DFT results

## TlFeS2 in C2/m, neutral Fe vacancy, 32-atom cell
GGA-PBEsol results
remark: doubtful
spin polarisation near the Fermi level: -3.64 %
net spin moment of the cell: 4.76 μB
largest spin moment on one atom: 1.958 μB

## VAlFe<sub>2</sub> intermetallic in F222, #22
MS-B86bl results
remark: doubtful
theoretical band gap: 0.0 eV

## SnPb<sub>6</sub>SSe<sub>6</sub> in Cm, #8, neutral lead-site vacancy (V<sub>Pb</sub>) (site 4 of 6), 42-atom supercell, referenced to the pure elements
r2SCAN+rVV10 results
remark: doubtful: it includes the strain energy of another functional's geometry
defect formation energy: 2.1 eV

## PtGaAl4 in Fddd
r²SCAN results
lattice constant a: 8.414 Å
lattice constant b: 8.414 Å
lattice constant c: 11.92 Å

## Fe<sub>2</sub>Co<sub>3</sub>Pt<sub>3</sub> intermetallic in Pmmm, #47, aluminum on the iron site (Al<sub>Fe</sub>), on 1 of 8 sublattice sites
r²SCAN results
density of states within about 0.4 eV of the Fermi level: 0.602 states/eV per atom
spin polarisation near the Fermi level: -57.43 %
net spin moment of the cell: 48.96 μB
largest spin moment on one atom: 3.309 μB

## Mo2SSe3 in Pmm2, Cr substituting for Mo (site 3 of 4), 1 in 8
GW (G0W0@r2SCAN) results
theoretical widest gap near the Fermi level: 0.955 eV
theoretical gap between filled and empty levels: 0.955 eV

## Pb3CdSnS5 in R3m, (11-20) surface, 6.1 Å film
GGA-PBEsol results
surface energy: 0.5 J/m²

## MgZrNi<sub>2</sub> intermetallic, film with its surfaces parallel to the (010) planes, about 10 Å thick, orientation given in the ordered crystal's axes, with indium in place of the outermost magnesium
GGA-PBEsol results
density of states within about 0.2 eV of the Fermi level: 0.789 states/eV per atom